Sr₂PtSn₆ in Amm2
functional: r2SCAN meta-GGA
average net Bader charge per Sr atom: 1.39 e
average net Bader charge per Pt atom: -1.39 e
average net Bader charge per Sn atom: -0.23 e

LaCmO₂Br₂ in P4mm
functional: r2SCAN+rVV10
average net Bader charge per La atom: 2.09 e
mean net atomic charge of curium from Bader analysis: 2.06 e
average net Bader charge per O atom: -1.34 e
average net Bader charge per Br atom: -0.74 e

Nb2Se in C2/m
functional: r2SCAN meta-GGA
average net Bader charge per Nb atom: 0.52 e
average net Bader charge per Se atom: -1.04 e

Ba₂Ga₃Al₄Si in P4̄m2
functional: r2SCAN meta-GGA
average net Bader charge per Ba atom: 1.19 e
average net Bader charge per Ga atom: -1.45 e
average net Bader charge per Al atom: 0.90 e
average net Bader charge per Si atom: -1.60 e